First-principles data

NiCo3Cr8S16 (Pmm2) / r2SCAN meta-GGA / cohesive energy per atom 4.28 eV atom⁻¹ / calculated density 3.99 g/cm^3
PuGdBa2O6 (Fm-3m, #225) / r2SCAN meta-GGA / cohesive energy per atom 6.14 eV atom⁻¹ / calculated density 7.63 g/cm^3
NpNBr (P4/nmm, #129) / r²SCAN+rVV10 / cohesive energy per atom 5.57 eV atom⁻¹ / DOS at the Fermi level 0.15 per eV per atom / γ_bare 1.08 mJ/(mol K²) / calculated density 9.14 g/cm^3
ZnCa2Sr (Immm, #71) / r2SCAN meta-GGA / cohesive energy per atom 1.94 eV atom⁻¹ / DOS at the Fermi level 0.84 per eV per atom / γ_bare 7.92 mJ/(mol K²) / calculated density 2.68 g/cm^3
YLa2Sr (R-3m, #166) / r2SCAN meta-GGA / cohesive energy per atom 3.37 eV atom⁻¹ / DOS at the Fermi level 1.09 per eV per atom / γ_bare 10.28 mJ/(mol K²) / calculated density 4.61 g/cm^3
UICl3 (C2/m, #12) / r²SCAN+rVV10 / cohesive energy per atom 4.20 eV atom⁻¹ / calculated density 4.77 g/cm^3
Ra3Yb2O5Te (P4/mmm) / r2SCAN meta-GGA / cohesive energy per atom 5.18 eV atom⁻¹ / calculated density 8.61 g/cm^3
BiCeK2Te4 (P2/m, #10) / r²SCAN+rVV10 / cohesive energy per atom 3.53 eV atom⁻¹ / calculated density 5.25 g/cm^3
AlMg3La4 (P4/mmm, #123) / r2SCAN meta-GGA / cohesive energy per atom 3.25 eV atom⁻¹ / DOS at the Fermi level 0.82 per eV per atom / γ_bare 15.44 mJ/(mol K²) / calculated density 4.46 g/cm^3
ordered Ba0.25Sr0.75 (Immm, #71) / r2SCAN meta-GGA / cohesive energy per atom 1.88 eV atom⁻¹ / DOS at the Fermi level 0.29 per eV per atom / γ_bare 0.69 mJ/(mol K²) / calculated density 2.81 g/cm^3
K5OBr2 (P21/m, #11) / r²SCAN+rVV10 / cohesive energy per atom 2.67 eV atom⁻¹ / calculated density 1.93 g/cm^3
NpAg2CaBr8 (P2/m, #10) / r²SCAN+rVV10 / cohesive energy per atom 3.48 eV atom⁻¹ / calculated density 5.11 g/cm^3
AgLa3C (C2/m, #12) / r2SCAN meta-GGA / cohesive energy per atom 4.68 eV atom⁻¹ / DOS at the Fermi level 0.64 per eV per atom / γ_bare 7.55 mJ/(mol K²)
Np2NaK2O7 (Cmc21, #36) / r2SCAN meta-GGA / cohesive energy per atom 5.38 eV atom⁻¹ / calculated density 5.76 g/cm^3
Pu2MnLiO8 (Cmmm, #65) / r2SCAN meta-GGA / cohesive energy per atom 5.29 eV atom⁻¹ / calculated density 7.87 g/cm^3